Au_2/1T-SnS2 (monolayer) (adsorption only, no surface reaction) was studied in rev-vdW-DF2 (remark: the same calculation in r2SCAN+rVV10 missed its lab check), where its heaped or upright minus flat-lying energy difference equals -0.01 eV.